Simulation summary

With DFT-r2SCAN, we obtain for tetragonal Co<sub>2</sub>FeTa<sub>2</sub>Ti<sub>5</sub> [#127] an EFG tensor eigenvalue V<sub>zz</sub> for Ta of 10.5 ×10²¹ V/m², an EFG asymmetry parameter η at the Ta site of 0.47, an abs(C<sub>Q</sub>) for Ta of 807 MHz, a highest-frequency Ta NQR line of 169 MHz, an EFG tensor eigenvalue V<sub>zz</sub> for Fe of -2.86 ×10²¹ V/m² and an EFG asymmetry parameter η at the Fe site of 0.00. With DFT-r2SCAN, we obtain for rhombohedral Sn<sub>2</sub>Pd<sub>3</sub>Sc<sub>2</sub> [#160] an ε<sub>1</sub> at 633 nm of 2.8 and an imaginary part of the relative permittivity at 633 nm of 20. Calculations on orthorhombic BiMn<sub>2</sub>O<sub>6</sub>As [#62] with DFT-HSE06 yield a theoretical direct gap E<sub>g</sub>^dir of 3.23 eV and a theoretical electronic band gap E<sub>g</sub> with SOC included of 2.85 eV. Calculations on Zr3PdPt2Ga2Al [Amm2] with DFT-r2SCAN yield a rigidity modulus of 71.9 GPa, a modulus of elasticity in tension of 188 GPa, a Poisson's ratio (μ) of 0.31, a mass per unit volume of 9.83 g/cc, a bulk modulus of elasticity of 161 GPa and an A^U of 0.48. With DFT-r2SCAN, we obtain for tetragonal AuIrSc<sub>2</sub> [#123] an imaginary part of the interband dielectric function at 3 eV of 8.8 and an imaginary part of the interband dielectric function at 5 eV of 9.6. With DFT-r2SCAN, we obtain for tetragonal Sn<sub>4</sub>Cu<sub>3</sub>MgSr<sub>2</sub> [#115] a Cu–Sn nearest-neighbor distance of 2.59 Å, a Mg–Sn nearest-neighbor distance of 2.79 Å and a Sr–Sn nearest-neighbor distance of 3.44 Å. With r²SCAN+U+rVV10, we obtain for triclinic C<sub>12</sub>H<sub>24</sub>Ba<sub>2</sub>Cl<sub>2</sub>N<sub>4</sub>NiO<sub>18</sub> [#2] a ⟨V<sub>Bader</sub>⟩(Cl) of 34.0 Å^3. Calculations on zircon-type hafnium silicate with DFT-r2SCAN yield an in-plane electron effective mass m*<sub>ab</sub> of 1.7 m_e and an electron effective mass m<sub>e</sub>* along the c direction of 17 m_e.